Task: estimate the PBEsol result for the close-packed step with a triangular microfacet (type B) between (111) terraces of CoSi2 (fluorite structure, unreconstructed, full Si-Co-Si trilayer termination, single-layer step on vicinal (221), terrace width 10.8 Å, second most stable edge in PBEsol at midpoint chemical potentials, lowest-coordinated edge atom 4-fold Si, 1 excess Si per period relative to bulk and terraces) (remark: rough, as it depends on the slab's thickness; such dipoles came out smaller than the few measured ones).
Answer: step dipole moment per period (positive if it lowers the work function) -0.021 D

Task: estimate the r²SCAN+rVV10 result for polar orthorhombic Pca2₁ ZrO2 with an O vacancy at the 180° domain wall on (100) (no sign change of the tetragonal X2⁻ mode, polar layers in register, net charge +2, defect at fractional position (0.25, 0.75, 0.25) of the nonpolar parent, O site with CN = 3, wall area 51 Å² per defect, wall migration by the shift-inside path (O stays in its cation tetrahedron)) (remark: not checked against measurements; depends on the cell's width).
Answer: barrier for the same area of wall without the defect 0.171 eV

Task: estimate the PBEsol result for Pca2_1 ZrO2:(Y,Ga) with 6.25% Y and 6.25% Ga on the cation sublattice and 3.12% charge-compensating V_O on the O sublattice (mechanically free, single Zr28Y2Ga2O62 SQS, monodomain, long axis as 1, polarization as 3, sign of P taken from the fluorite reference) (remark: not checked against measurements).
Answer: elastic constant C11 306 GPa, elastic constant C22 371 GPa, elastic constant C33 364 GPa, elastic constant C23 129 GPa, elastic constant C13 114 GPa and elastic constant C12 134 GPa

Q: What does rev-vdW-DF2 give for the reaction Al(C2H5)(Cp)* → Al(C2H5)* + (Cp)* on Al-terminated Al3Ta(110) (remark: this method puts whole depositions too far uphill)?
A: The reaction energy (each species adsorbed separately) is 0.09 eV.

Q: What does r²SCAN+rVV10//rev-vdW-DF2 give for Si3H8_ad → SiH3SiHSiH3_ad + H_ad on δ-Ni2Si (100) (Ni-terminated, axes b < a < c) (remark: not checked against measurements; an adsorbate has partly split; a bond is so stretched that an adsorbate may be little more than its pieces)?
A: The reaction energy (each species adsorbed separately) is -0.99 eV.

Q: What does ωB97X-D3(BJ) give for gaseous RuF2⁻ (quartet, anion of: ruthenium difluoride)?
A: The Ru-F distance (center to ligand) is 1.949 Å and the F-Ru-F angle is 180 degrees.

Q: What does r2SCAN give for an O monovacancy (V_O) in Si2N2O (space group Cmc21, No. 36) (lowest formation energy configuration for each q) (remark: not checked against measurements)?
A: The lowest principal value of the elastic dipole (positive if it expands the crystal) (charge 0) is -17.6 eV, the middle principal value of the elastic dipole (positive if it expands the crystal) (charge 0) is -5.1 eV and the highest principal value of the elastic dipole (positive if it expands the crystal) (charge 0) is -2.9 eV.

Task: estimate the RPBE result for the Si vacancy on Hf-terminated CuAl2-type Hf2Si(110) (top atoms shifted to the lowest form found in the cut's own cell) (remark: not checked against measurements; uses lower magnetic states in which it wasn't relaxed; this form of the face wouldn't be stable in equilibrium).
Answer: effective formation energy (against the bulk, stoichiometric crystal at 300 °C) 1.38 eV